{"compound": "Mo1 S1 Se1 Te2 W1", "space_group": "P3m1, trigonal", "system": "P replacing Se, site fraction 1/4", "method": "rev-vdW-DF2", "unit cell dimension a [Å]": 3.392, "c lattice constant [Å]": 13.04, "mean dopant–neighbour distance over the 3 closest atoms [Å]": 2.411, "relative change in mean atomic volume [%]": -1.540}
{"compound": "Mo1 S2 Se2 Ta1", "space_group": "P3m1, trigonal", "method": "PBE+D3(BJ)", "unit cell dimension a [Å]": 3.289, "c lattice constant [Å]": 12.34}
{"compound": "ZrTiO4", "space_group": "I-4m2", "system": "Sc substituting for Ti, under -1% of biaxial strain in the (001) plane, 1 in 5", "method": "DFT-PBEsol", "unit cell dimension a [Å]": 3.848, "c lattice constant [Å]": 10.38, "mean dopant–neighbour distance over the 6 closest atoms [Å]": 2.071, "relative change in mean atomic volume [%]": 1.282}
{"compound": "fcc cobalt", "system": "substitutional Ni, doped with 12.5% nickel", "method": "DFT-PBEsol", "unit cell dimension a [Å]": 3.462, "mean dopant–neighbour distance over the 12 closest atoms [Å]": 2.448, "relative change in mean atomic volume [%]": -0.090}